Calculated properties

| Formula | Symmetry | Case | Method | Remark | Result |
|---|---|---|---|---|---|
| Si | - | complex of Au on a lattice site and Sb on a lattice site, N↑ − N↓ equivalent to 2 μB at q = 0 and 1 μB at q = -1 | HSE06 + one-dimensional multiphonon theory | the spin is unsure; from an extrapolated curve; such values missed their lab check badly, and real capture can be far faster | direct MPE electron capture cross section at 300 K (initial charge 0) 4.1e-17 cm²; direct MPE electron capture cross section at 150 K (initial charge 0) 6.4e-18 cm²; direct MPE electron capture cross section at 450 K (initial charge 0) 8.1e-17 cm²; Cn (300 K, direct multiphonon capture, defect charge q = 0 before capture) 8.5e-10 cm³/s; thermal activation energy of σn near 300 K, electron capture at q = 0 0.05 eV |
| amorphous InGaZnO4 | - | O atom (bonded to 1 In, 1 Ga and 2 Zn; to 1 In and 3 Zn without the defect; 3.68 Å from the defect) at an O vacancy holding two H (charge +2; as one H on metal and a hydroxyl; the missing O was bonded to 1 In and 2 Ga; nearest metals Ga at 1.9 Å, Ga at 2.1 Å, In at 2.3 Å, Zn at 2.9 Å and Zn at 3.1 Å) | DFT-r2SCAN | such values missed their lab check; a learned potential made the glass; includes a lasting rearrangement of the glass | C_Q(¹⁷O) 1.53 MHz; asymmetry parameter of the nuclear quadrupole interaction 0.79 |
| bare Mo(110) | - | reaction Al(iBu)3 → Al(iBu)2* + iBu* (Al(iBu)3 = triisobutylaluminium), 1.54 nm² cell | r2SCAN+rVV10 | not checked against measurements | adsorbed-product state energy with respect to the isolated reactants -3.68 eV |
| shorted metal-ferroelectric-metal structure of Pca2_1 Hf0.5Zr0.5O2(001) with W(110) as top and bottom electrodes | - | 8 cation planes thick, ordered alloy, bcc W strained to fit the film, abrupt single-domain model, polarization counted from cubic fluorite, with 1 O removed for each outermost cation at its top interface, polarized toward the top interface | PBEsol on r2SCAN+rVV10 geometries | not checked against measurements | ΔΦBn (top interface, vs. stoichiometric interface) -1.23 eV |
| third intermediate in the aqueous oxidation of the Si-Si bond of SiH(SiH3)F-SiH3 (a cluster model of silicon) by HO2⁻ | - | 3 further explicit waters, etchant at 1 mol/L, multistep oxidation; at this point: adduct | ωB97M-V/SMD//B3LYP-D4 | - | Wiberg bond order (WBO) of the silicon–silicon bond to the leaving group 0.92; partial charge on the central Si from IAO population analysis 0.78 e; IAO partial charge of the leaving silicon atom 0.32 e; Si-O WBO (newly formed bond) 0.44 |
| gas-phase dissociative ionization e⁻ + SiH3(OSiMe3) → SiH3⁺ + OSiMe3 + 2 e⁻ | - | - | CCSD(T)//ωB97X-D3(BJ) | not checked against measurements | thermochemical threshold at 0 K 13.66 eV |
| Ga1 N1 | - | complex of Sc incorporated on the Ga sublattice and a H interstitial defect, N↑ − N↓ equivalent to 1 μB at q = 0 and 0 μB at q = -1 | DFT-HSE06 | one charge is never the lowest (negative U); the pair isn't bound at some charges | ε(0/-) − Ev 1.59 eV; Ec − ε(0/-) 1.62 eV |
| HfO2 | P42/nmc | interstitial Si | DFT-HSE06 | this charge state isn't settled | d_min(Si–O), q = +4 1.73 Å; d_min(Si–O), q = -2 1.80 Å |
| interstitial H in amorphous In-Ga-Zn oxide (In:Ga:Zn = 1:3:6) | - | charge -1, with H bonded to Ga at 1.64 Å, Zn at 1.92 Å, and 2.42 Å from the nearest O | DFT-r2SCAN | a learned potential made the glass; this method's wavenumbers just missed their lab check | highest harmonic vibrational frequency of H 1619 cm⁻¹; Bader charge of the hydrogen atom -0.45 e |
| the second transition state in the aqueous cleavage of the W-O bond of WO2(OH)-OWO2OH (a cluster model of WO3) by H2PO4⁻ | - | 3 further explicit waters, etchant at 1 mol/L, a path on which the metal first binds the new group; at this point: W-O breaks | B3LYP-D4/C-PCM | - | length of the W–O bond to the leaving group 3.264 Å; imag. freq. (abs. value) 49 cm⁻¹ |
| amorphous mixed oxide of indium, gallium and zinc in the atomic proportions 3:1:1 | - | In atom (bonded to 5 O at 2.07 to 2.26 Å), non-defective cell, melt-quench realization 1 | DFT-r2SCAN | such values missed their lab check, which had only other elements; a learned potential made the glass | ¹¹⁵In nuclear quadrupole coupling constant (C_Q) 181 MHz; asymmetry parameter of the nuclear quadrupole interaction 0.25 |
| (CH3)3CNH2 adsorbed on Rh(111) with a precoverage of 7.9 NH nm⁻² | - | 1.01 nm² surface supercell | optB88-vdW//rev-vdW-DF2 | the same calculation in rev-vdW-DF2 missed its lab check on clean surfaces; it binds differently on the clean surface | change in adsorbate binding energy from the clean surface (positive = weakened, negative = strengthened) 0.83 eV |
| Zr(NEtMe)4 adsorbed on α-cristobalite SiO2(101) with 4.9 Si-CH3 per nm² | - | 0.61 intact molecules per nm² | rev-vdW-DF2//r2SCAN+rVV10 | not checked against measurements | adsorption energy, defined as E(adsorbate/surface) − E(surface) − E(free adsorbate) -0.57 eV |
| TiN(100) (clean surface) | - | reaction [C6H4N3]* + Ru(EtCp)2 → EtCp* + [C6H4N3]Ru(EtCp)* (Ru(EtCp)2 = bis(ethylcyclopentadienyl)ruthenium) at a full inhibitor layer of benzotriazole (bound by benzotriazole → C6H4N3* + ½ H2; 5.0 per nm²), 1.78 nm² surface unit cell | rev-vdW-DF2//r2SCAN+rVV10 | not checked against measurements; a surface atom is drawn up, over an unknown barrier; from a constrained structure, not a true saddle; its electronic state is in doubt | apparent barrier (transition state vs. separated reactants) 12.46 eV; ΔE‡ (from the adsorbed state) 13.09 eV |
| [Mn(HO2)2(H2O)4]+ in water | - | octahedral, quintet, ligand bound by 2 O, protonated at O ×2; ligand, in any protonation state: peroxide | ωB97M-V/SMD//B3LYP-D4 with 12 explicit outer waters | - | summed IAO partial charge of the outer waters 0.36 e |
| antiparallel bilayer of GaSe in AbbA CbbC stacking | - | atomic planes listed from the bottom, A/B/C for anions and a/b/c for cations | rev-vdW-DF2 with spin-orbit coupling | not checked against measurements | highest valence-band energy minus the top-side vacuum energy, at 0.14 of the way from the Γ point to the K point -5.633 eV; layer-resolved VBM weight (layer 1, numbered bottom to top) 50 %; layer-resolved VBM weight (layer 2, numbered bottom to top) 50 %; vacuum-aligned CBM at the Gamma point (top-side vacuum reference) -4.296 eV; layer-projected weight of the conduction band minimum (CBM) on layer 1 from the bottom 50 %; layer-projected weight of the conduction band minimum (CBM) on layer 2 from the bottom 50 % |
| elementary step HCO* + * → CH* + O* on NbSi2(10-12) with Si termination | - | - | harmonic transition-state theory on r2SCAN+rVV10//rev-vdW-DF2 | the same calculation in rev-vdW-DF2 missed its lab check on barriers | lg(k_fwd/s⁻¹) at 200 °C 9.8; lg(k_fwd/s⁻¹) at 300 °C 10.4; lg(k_fwd/s⁻¹) at 400 °C 10.8 |
| C | Fd-3m | B on C's site next to interstitial H, in its lowest form at each charge | DD-r2SCAN | the pair may not be bound | lowest principal value of the defect elastic dipole, q = -1, Fermi energy at the valence-band maximum (expansion positive) 9.1 eV; middle eigenvalue of the elastic dipole tensor, charge state -1, EF at the valence band maximum (positive for lattice expansion) 9.2 eV; P1 in the -1 charge state for EF = Ev (elastic dipole principal values ordered P1 ≥ P2 ≥ P3, positive for dilatation of the crystal) 40.6 eV |
| Cl adatom on CsCl-type OsAl(110), one per surface cell | - | A = 102 Å² per surface cell | DFT-r2SCAN | not checked against measurements; the bare face reconstructs in this cell | fraction of reflected electrons with conserved in-plane wavevector 0.63; interband reflection probability of electrons 0.40 |
| cubic Co1 Si2 | Fm-3m | off-center Mo on the Co site | RPBE | not checked against measurements | defect formation energy relative to the lowest-energy Mo site at the Co-rich limit where a native defect becomes spontaneous 1.53 eV; defect formation energy relative to the lowest-energy Mo site at the Si-rich limit where a native defect becomes spontaneous 0.62 eV; relative formation energy of Mo (most stable site = 0) at chemical potentials midway between the two limits 1.08 eV |
| amorphous mixed oxide of indium, gallium and zinc in the atomic proportions 5:1:3 | - | O atom (bonded to 3 In and 1 Zn; 2.95 Å from the defect) at interstitial H (charge -1; as a hydroxyl; nearest metals Zn at 2.4 Å, Zn at 2.4 Å, In at 2.7 Å, In at 2.7 Å and Ga at 2.7 Å) | DFT-r2SCAN | not checked against measurements; a learned potential made the glass; it may ionize in a larger cell; metals trap two of the electrons, and in HSE06 such forms are almost never as stable as charge +1; without the cell's charged background, about 0.2 eV higher per unit of positive charge; with the core hole its sign may differ | initial-state O 1s binding energy relative to the average for oxygen in the defect-free film 0.09 eV; ΔEB(O 1s, initial state) with respect to the same site in the defect-free cell 0.11 eV |
| AlN(0001), with NH2 on three in four of the top Al atoms and NH3 on the rest | - | reaction N-H* + Ru(EtCp)(dmpd) → N-Ru(EtCp)* + Hdmpd (Ru(EtCp)(dmpd) = (2,4-dimethylpentadienyl)(ethylcyclopentadienyl)ruthenium), 1.00 nm² cell, gas at 10 Pa | transition-state theory on HSE06-D3(BJ)//r2SCAN+rVV10 | r2SCAN+rVV10 missed its lab check on sticking probabilities; a higher saddle may lie on the way; crowded by its periodic images; the polar slab has an unscreened field | Arrhenius activation energy at 250 °C, relative to the adsorbed state 2.97 eV; log10 of the first-order rate constant for reaction of the adsorbed species, in s⁻¹, at 250 °C -15.9; base-10 logarithm of the reverse rate coefficient in s⁻¹ at 250 °C 7.5; log10 of the reactive sticking probability at 250 °C -26.7 |
| gaseous Zn(hfac) | - | name: (hexafluoroacetylacetonato)zinc | ωB97M-V//ωB97X-D3(BJ) | not checked against measurements | adiabatic IE 7.81 eV |
| substrate-free Hf0.5Zr0.5O2 film 5 cation layers thick, cut parallel to the (101) plane of the tetragonal P42/nmc crystal | - | indices based on a 3.6 × 3.6 × 5.2 Å unit cell, layered Hf/Zr ordering, 4 adsorbed H2O per face, 45 Å² surface cell | r2SCAN on r2SCAN+rVV10 geometries | not checked against measurements; it may have no barrier to the lower form; only metastable | energy with respect to the bulk monoclinic (P21/c) phase and isolated H2O at 0 K 23.6 meV per cation |
| 1.56 at.% C-substituted Ge (Fd-3m, impurity density 6.8×10²⁰ cm⁻³) | - | periodically repeated neutral dopants, lattice constants fixed at the undoped r2SCAN values, no SOC, L-point conduction band edge | HSE06 on r2SCAN geometries | not checked against measurements | impurity scattering potential for electrons (rms matrix element times cell volume) at q = 0.96 Å⁻¹ and 0.02 eV from the conduction band edge 210 eV Å³ |
| amorphous mixed oxide of indium, gallium and zinc in the atomic proportions 4:2:3 | - | Zn atom (bonded to 4 O; 3.09 Å from the defect) at an O vacancy holding two H (charge +2; as one H on metal and a hydroxyl; the missing O was bonded to 3 In; nearest metals In at 2.0 Å, In at 2.2 Å, In at 2.2 Å, Ga at 3.0 Å and Zn at 3.1 Å) | DFT-r2SCAN | not checked against measurements; a learned potential made the glass; without the cell's charged background, about 0.2 eV higher per unit of positive charge; with the core hole its sign may differ | initial-state Zn 1s binding energy relative to the average for zinc in the defect-free film -0.14 eV; ΔEB(Zn 1s, initial state) with respect to the same site in the defect-free cell 0.05 eV |
| gas-phase dissociative ionization e⁻ + InMe3(NCMe) → InMe3⁺ + MeCN + 2 e⁻ | - | NCMe: acetonitrile | PBE0-D3(BJ)//ωB97X-D3(BJ) | not checked against measurements | thermochemical threshold at 0 K 8.33 eV |
| Ru(0001) (clean surface) | - | reaction Hf(MeCp)2Me(OMe) → C14H19HfO* + H* (by C-H scission; Hf(MeCp)2Me(OMe) = methoxo(methyl)bis(methylcyclopentadienyl)hafnium) at a full inhibitor layer of butanethiol (bound by BuSH → C4H9S* + ½ H2; 5.7 per nm²), less one molecule per cell,, 1.57 nm² surface unit cell | rev-vdW-DF2//r2SCAN+rVV10 | not checked against measurements; an unconfirmed saddle | apparent barrier (transition state vs. separated reactants) 1.57 eV; ΔE‡ (from the adsorbed state) 2.25 eV; shift of the transition-state energy by the inhibitor, inhibited less uninhibited surface, each at its best site 3.30 eV |
| bare Al(111) slab | - | Hf atom (bonded to 4 N, and to 2 Al of the surface) of intact adsorbed Hf(NMe2)4, adsorbed at an areal density of 0.91/nm² | RPBE ΔSCF on r2SCAN+rVV10 geometries | not checked against measurements; less sure for a transition metal in a compound | core-level Hf 4f7/2 binding-energy shift (relative to Hf bonded to 4 N in gaseous Hf(NMe2)4, after adding the adsorbate-free surface's work function) -0.37 eV |
| 3C-SiC | - | Mo incorporated on the Si sublattice, charge state 0, 2 unpaired spins | DFT-r2SCAN | - | off-centre shift of molybdenum relative to the lattice site 0.00 Å |
| WZ AlN(0001) between N-terminated WN(0001) plates with no voltage across them | - | monodomain ferroelectric 8 cation layers thick, NiAs-type WN constrained to its in-plane lattice, abrupt interfaces | r2SCAN+rVV10 | the same calculation in HSE06 missed its lab check; an electrode reconstructed; sensitive to spin | Schottky barrier for electrons ΦBn (P away from the contact) 4.03 eV; n-type Schottky barrier with polarisation pointing towards the interface 4.14 eV; p-type SBH (polarization away from the interface) 0.90 eV; hole barrier height for polarization directed toward the interface 0.79 eV |
| bare C54-TiSi2(001) | - | N atom (bonded to 2 Si and 2 Ti of the surface) of reacted NO (split into N (on Si and Ti) and O (on Si and Ti)), coverage 0.64 per nm² | PBEsol ΔSCF on r2SCAN+rVV10 geometries | not checked against measurements; the thin slab distorts; the surface is metastable, as it has a lower form; other products may be lower | ΔEB(N 1s) relative to N bound to 3 H in NH3(g), with the adsorbate-free work function φ added to the Fermi-referenced EB -4.66 eV |